Calculated properties

Compound	System	Functional	Remark	Result
surface step Ru(CH2CHCHCH2)* + O* → Ru* + CH2CHCHCH2O* on a Ru(0001) surface	-	harmonic transition-state theory on rev-vdW-DF2	this method missed its lab check on barriers	log10 of the forward rate constant in site⁻¹ s⁻¹ at 200 °C and unit coverages -9.1; log10 of the forward rate constant in site⁻¹ s⁻¹ at 300 °C and unit coverages -5.2; log10 of the forward rate constant in site⁻¹ s⁻¹ at 400 °C and unit coverages -2.4; log10 of the reverse rate constant in s⁻¹ at 300 °C, per site at unit coverages 2.8
surface reaction CHCHCHC_ads → CCHCHC_ads + H_ads on IrAl(110), Al/Ir termination	-	harmonic transition-state theory on rev-vdW-DF2	this method missed its lab check on barriers	log10 of the forward rate constant in s⁻¹ at 200 °C 10.6; log10 of the forward rate constant in s⁻¹ at 300 °C 11.0; log10 of the forward rate constant in s⁻¹ at 400 °C 11.3; log10 of the reverse rate constant in s⁻¹ at 300 °C, per site at unit coverages 7.0
dissociation of adsorbed Mo(CH3C(CH2)(CH3)N)((CH3)3CN) into Mo((CH3)3CN)* and CH3C(CH2)(CH3)N* on Mo(110)	-	harmonic transition-state theory on RPBE//rev-vdW-DF2	a ligand is bound by another atom than usual; the saddle has no imaginary mode on a rigid slab; the barrier may be too low, as DFT didn't follow the whole path	log10 of the forward rate constant in s⁻¹ at 200 °C 5.0; log10 of the forward rate constant in s⁻¹ at 300 °C 6.4; log10 of the forward rate constant in s⁻¹ at 400 °C 7.5
Ti(HCl)(NH)(ads) → Ti(NH)(ads) + HCl(ads) on mixed-terminated (N/Ti) TiN(100)	-	harmonic transition-state theory on rev-vdW-DF2	this method missed its lab check on barriers; freeing the products takes more than this barrier; only an estimate, as no saddle converged; a reactant or product has no intact minimum; further bonds break past the saddle	log10 of the forward rate constant in s⁻¹ at 200 °C 9.1; log10 of the forward rate constant in s⁻¹ at 300 °C 9.8; log10 of the forward rate constant in s⁻¹ at 400 °C 10.3
the reaction NCHO* + O* → NCO* + OH* on Cu(111)	-	harmonic transition-state theory on r2SCAN+rVV10//rev-vdW-DF2	the same calculation in rev-vdW-DF2 missed its lab check on barriers	log10 of the forward rate constant in site⁻¹ s⁻¹ at 200 °C and unit coverages 0.2; log10 of the forward rate constant in site⁻¹ s⁻¹ at 300 °C and unit coverages 2.5; log10 of the forward rate constant in site⁻¹ s⁻¹ at 400 °C and unit coverages 4.2; log10 of the reverse rate constant in s⁻¹ at 300 °C, per site at unit coverages -7.8
elementary step Mo(NH2)Cl3* → Mo(HCl)(NH)Cl2* on β-Mo2N(001) with Mo/N termination	-	harmonic transition-state theory on optB88-vdW//rev-vdW-DF2	the same calculation in rev-vdW-DF2 missed its lab check on barriers	log10 of the forward rate constant in s⁻¹ at 200 °C -14.2; log10 of the forward rate constant in s⁻¹ at 300 °C -9.2; log10 of the forward rate constant in s⁻¹ at 400 °C -5.7; log10 kb(300 °C) in s⁻¹, backward reaction 8.7
CH2C(a) → CH2(a) + C(a) on the iridium (111) surface	-	harmonic transition-state theory on RPBE//rev-vdW-DF2	further bonds break past the saddle	log10 of the forward rate constant in s⁻¹ at 200 °C -6.8; log10 of the forward rate constant in s⁻¹ at 300 °C -3.3; log10 of the forward rate constant in s⁻¹ at 400 °C -0.8; log10 of the reverse rate constant in s⁻¹ at 300 °C, per site at unit coverages 2.6
PF2O* → PFO* + F* on Rh(111)	-	harmonic transition-state theory on rev-vdW-DF2	this method missed its lab check on barriers	log10 of the forward rate constant in s⁻¹ at 200 °C 0.5; log10 of the forward rate constant in s⁻¹ at 300 °C 2.7; log10 of the forward rate constant in s⁻¹ at 400 °C 4.2; log10 of the reverse rate constant in s⁻¹ at 300 °C, per site at unit coverages 7.0
TaBr* + H* → Ta* + HBr* on the aluminum-terminated (110) surface of Al3Ta	-	harmonic transition-state theory on r2SCAN+rVV10//rev-vdW-DF2	the same calculation in rev-vdW-DF2 missed its lab check on barriers; a lower minimum lies just before the saddle	log10 of the forward rate constant in site⁻¹ s⁻¹ at 200 °C and unit coverages -11.7; log10 of the forward rate constant in site⁻¹ s⁻¹ at 300 °C and unit coverages -7.4; log10 of the forward rate constant in site⁻¹ s⁻¹ at 400 °C and unit coverages -4.3
reaction AlCpCl* → Al(Cp)* + Cl* on Al-terminated γ-TiAl(110)	-	harmonic transition-state theory on r2SCAN+rVV10//rev-vdW-DF2	the same calculation in rev-vdW-DF2 missed its lab check on barriers; the slab's lower magnetic state isn't used	log10 of the forward rate constant in s⁻¹ at 200 °C 9.4; log10 of the forward rate constant in s⁻¹ at 300 °C 10.0; log10 of the forward rate constant in s⁻¹ at 400 °C 10.4; log10 of the reverse rate constant in s⁻¹ at 300 °C, per site at unit coverages 11.4
the reaction SiCl4* → SiCl3* + Cl* on Co/Si-terminated CoSi2(110)	-	harmonic transition-state theory on r2SCAN+rVV10//rev-vdW-DF2	the same calculation in rev-vdW-DF2 missed its lab check on barriers; the saddle is mainly another motion than the bond's breaking	log10 of the forward rate constant in s⁻¹ at 200 °C 5.8; log10 of the forward rate constant in s⁻¹ at 300 °C 6.9; log10 of the forward rate constant in s⁻¹ at 400 °C 7.7; log10 of the reverse rate constant in s⁻¹ at 300 °C, per site at unit coverages -2.5; log10 of the reaction probability per gas-surface collision at 300 °C -4.7
SiH3* → SiH2* + H* on the Si-terminated Mo3Si(110) surface	-	harmonic transition-state theory on RPBE//rev-vdW-DF2	-	log10 of the forward rate constant in s⁻¹ at 200 °C 11.3; log10 of the forward rate constant in s⁻¹ at 300 °C 11.6; log10 of the forward rate constant in s⁻¹ at 400 °C 11.9
reaction SiH4* + Cl* → SiH3* + HCl* on Si-terminated C54-TiSi2(111) precovered with 10.3 Cl per nm²	slab cell with a surface area of 1.36 nm²	harmonic transition-state theory on r2SCAN+rVV10//rev-vdW-DF2	the same calculation in rev-vdW-DF2 missed its lab check on clean surfaces' barriers; the surface itself rearranges; the layer rearranges into a lower form than its reference; the layer has a lower arrangement that the search missed; the layer rearranges into a higher form than its reference, and a lower one may exist; may include a further rebuilding of the surface; a lower path may have been missed; only an estimate, as no saddle converged	log10 of the forward rate constant in site⁻¹ s⁻¹ at 200 °C and unit coverages -15.5; log10 of the forward rate constant in site⁻¹ s⁻¹ at 300 °C and unit coverages -11.0; log10 of the forward rate constant in site⁻¹ s⁻¹ at 400 °C and unit coverages -7.8
surface reaction Al(C2H5)3(ads) + CuCl(ads) → Al(C2H5)3Cl(ads) + Cu(ads) on Al-terminated θ-CuAl2(001)	-	harmonic transition-state theory on r2SCAN+rVV10//rev-vdW-DF2	the same calculation in rev-vdW-DF2 missed its lab check on barriers; further bonds break past the saddle	log10 of the forward rate constant in site⁻¹ s⁻¹ at 200 °C and unit coverages 5.3; log10 of the forward rate constant in site⁻¹ s⁻¹ at 300 °C and unit coverages 6.4; log10 of the forward rate constant in site⁻¹ s⁻¹ at 400 °C and unit coverages 7.2
reaction MoI4* + Si* → MoI3* + SiI* on Si-terminated hexagonal MoSi2(10-11)	-	harmonic transition-state theory on optB88-vdW//rev-vdW-DF2	the same calculation in rev-vdW-DF2 missed its lab check on barriers; the surface itself rearranges; a lower path, on which other bonds change too, may exist	log10 of the forward rate constant in site⁻¹ s⁻¹ at 200 °C and unit coverages 5.3; log10 of the forward rate constant in site⁻¹ s⁻¹ at 300 °C and unit coverages 6.6; log10 of the forward rate constant in site⁻¹ s⁻¹ at 400 °C and unit coverages 7.5; log10 of the reverse rate constant in s⁻¹ at 300 °C, per site at unit coverages 3.3
the reaction AlH2F* → AlHF* + H* on Al-terminated RuAl(100)	-	harmonic transition-state theory on rev-vdW-DF2	this method missed its lab check on barriers	log10 of the forward rate constant in s⁻¹ at 200 °C 2.6; log10 of the forward rate constant in s⁻¹ at 300 °C 4.5; log10 of the forward rate constant in s⁻¹ at 400 °C 5.9; log10 of the reverse rate constant in s⁻¹ at 300 °C, per site at unit coverages 8.5; log10 of the reaction probability per gas-surface collision at 300 °C 0.0
reaction Ta(N(CH3)2)2(NH2)* → Ta(N(CH3)2)2* + NH2* on N-terminated ε-TaN(10-11)	-	harmonic transition-state theory on rev-vdW-DF2	this method missed its lab check on barriers	log10 of the forward rate constant in s⁻¹ at 200 °C 5.4; log10 of the forward rate constant in s⁻¹ at 300 °C 6.7; log10 of the forward rate constant in s⁻¹ at 400 °C 7.7; log10 of the reverse rate constant in s⁻¹ at 300 °C, per site at unit coverages 2.1
reaction NiO(EtCp)* → NiO* + (EtCp)* on Ni(111)	-	harmonic transition-state theory on optB88-vdW//rev-vdW-DF2	the same calculation in rev-vdW-DF2 missed its lab check on barriers; the saddle has no imaginary mode on a rigid slab; close to its periodic image, so may depend on the cell's size; DFT didn't follow the whole path	log10 of the forward rate constant in s⁻¹ at 200 °C 6.4; log10 of the forward rate constant in s⁻¹ at 300 °C 7.4; log10 of the forward rate constant in s⁻¹ at 400 °C 8.1; log10 of the reverse rate constant in s⁻¹ at 300 °C, per site at unit coverages 10.0
surface reaction SiH2I_ads → SiH2_ads + I_ads on NiSi(111), Ni/Si termination	-	harmonic transition-state theory on RPBE//rev-vdW-DF2	-	log10 of the forward rate constant in s⁻¹ at 200 °C 9.3; log10 of the forward rate constant in s⁻¹ at 300 °C 9.9; log10 of the forward rate constant in s⁻¹ at 400 °C 10.3; log10 of the reverse rate constant in s⁻¹ at 300 °C, per site at unit coverages 5.3
SiI2OC(CH3)(CHC(CH3)(O))* → SiIOC(CH3)(CHC(CH3)(O))* + I* on the Si-terminated (011) surface of MnP-type RhSi (b < a < c)	-	harmonic transition-state theory on RPBE//rev-vdW-DF2	the barrier may be too low, as DFT didn't follow the whole path	log10 of the forward rate constant in s⁻¹ at 200 °C 9.6; log10 of the forward rate constant in s⁻¹ at 300 °C 10.0; log10 of the forward rate constant in s⁻¹ at 400 °C 10.4; log10 of the reverse rate constant in s⁻¹ at 300 °C, per site at unit coverages 4.8
the reaction SiH2Cl2* → SiH2Cl* + Cl* on W(110)	-	harmonic transition-state theory on optB88-vdW//rev-vdW-DF2	the same calculation in rev-vdW-DF2 missed its lab check on barriers; it probably has a faster way to split	log10 of the forward rate constant in s⁻¹ at 200 °C 12.5; log10 of the forward rate constant in s⁻¹ at 300 °C 12.6; log10 of the forward rate constant in s⁻¹ at 400 °C 12.6; log10 of the reverse rate constant in s⁻¹ at 300 °C, per site at unit coverages 5.8; log10 of the reaction probability per gas-surface collision at 300 °C 0.0
Al(CH3CH(CH2)CH3)2I* → Al(CH3CH(CH2)CH3)2* + I* on the Al-terminated Al3Ti(110) surface	-	harmonic transition-state theory on RPBE//rev-vdW-DF2	no saddle, as the path falls straight to the products; further bonds break past the saddle	log10 of the forward rate constant in s⁻¹ at 200 °C 12.8; log10 of the forward rate constant in s⁻¹ at 300 °C 12.8; log10 of the forward rate constant in s⁻¹ at 400 °C 12.8; log10 of the reverse rate constant in s⁻¹ at 300 °C, per site at unit coverages 8.7; log10 of the reaction probability per gas-surface collision at 300 °C -6.3
elementary step Al(iPr-MeAMD)(CH3)* → Al(CH3)* + iPr-MeAMD* over NiAl(110) with mixed Al/Ni termination	iPr-amd: N,N'-diisopropylacetamidinate	harmonic transition-state theory on rev-vdW-DF2	this method missed its lab check on barriers; DFT didn't follow the whole path	log10 of the forward rate constant in s⁻¹ at 200 °C 4.5; log10 of the forward rate constant in s⁻¹ at 300 °C 6.0; log10 of the forward rate constant in s⁻¹ at 400 °C 7.0; log10 of the reverse rate constant in s⁻¹ at 300 °C, per site at unit coverages 8.5
H2O* → OH* + H* on the Si-terminated Mo5Si3(110) surface	-	harmonic transition-state theory on rev-vdW-DF2	this method missed its lab check on barriers	log10 of the forward rate constant in s⁻¹ at 200 °C 7.5; log10 of the forward rate constant in s⁻¹ at 300 °C 8.2; log10 of the forward rate constant in s⁻¹ at 400 °C 8.7; log10 of the reverse rate constant in s⁻¹ at 300 °C, per site at unit coverages -0.9; log10 of the reaction probability per gas-surface collision at 300 °C -3.5